As measured, NbN (ε, hexagonal, P63/mmc) has a formation enthalpy of -234 kJ/mol. Within PBE, WC-type NbN in P-6m2 is found to have an enthalpy of formation of -1.2 eV atom⁻¹.

Pb3CdTe4 (lead cadmium telluride) in R-3m was studied in LAK (remark: doubtful: it includes the strain energy of another functional's geometry), where its enthalpy of formation equals -0.4 eV atom⁻¹.

Within PET-OMAD-S (machine-learned potential), GePbCSn in R3m is found to have an enthalpy of formation of 0.8 eV atom⁻¹.

intermetallic Mn2FePt3 in Cmmm was studied in LDA, where its enthalpy of formation equals -0.1 eV atom⁻¹.

Within PET-OMat-S (machine-learned potential), ScSbSeTe2 in Cm is found to have an enthalpy of formation of -0.7 eV atom⁻¹.

Hf4NbN5 (hafnium niobium nitride) in I4/mmm was studied in PBEsol, where its enthalpy of formation equals -1.8 eV atom⁻¹.

CaPb2TeO6 in Fm-3m was studied in PBE, where its enthalpy of formation equals -1.5 eV atom⁻¹.

K2MgZrO4 (potassium magnesium zirconium oxide) in F-43m was studied in PBE, where its enthalpy of formation equals -2.3 eV atom⁻¹.